{"formula": "Zr9In2Sn", "sg": "P4/mmm", "xc": "DFT (r2SCAN)", "real part of the relative permittivity at 633 nm": -3.0, "ε2 at 633 nm": 20}
{"formula": "YPdPt4", "sg": "P-6m2", "xc": "DFT (r2SCAN)", "real part of the relative permittivity at 633 nm": -9.0, "ε2 at 633 nm": 21}